First-principles data

Crystal, Space group, Method, Energy separation to the next valence band of the same spin [eV]
V2OF5, P1, r2SCAN+U, 0.01